Calculated properties

We ran PBEsol+DMFT on Cu3Au-type TiPt₃ (keeping the HfPt₃ lattice) and found that its largest persistent d-electron local moment in the paramagnet is 0.116 μB, its largest instantaneous d-electron local moment is 1.552 μB and its effective mass enhancement is 1.091.
We ran PBEsol on titanium dioxide-II (Pbcn) (biaxially strained by -1.5% in the (001) plane, cell otherwise fixed) (remark: without LO-TO splitting) and found that its highest Γ-point phonon frequency is 837 cm^-1. As measured, unstrained TiO2 (rutile, P42/mnm) has a highest zone-centre phonon of 826 cm⁻¹ (single crystal, B2g mode).